First-principles data

[PBE0-D3(BJ)] gaseous PdMe2(cod), cod: 1,5-cyclooctadiene: shortest Pd-C distance (centre to ligand) = 2.043 Å, longest Pd-C distance (centre to ligand) = 2.299 Å, intrinsic atomic orbital charge on the central Pd = 0.63 e, Bader charge on the central Pd = 0.37 e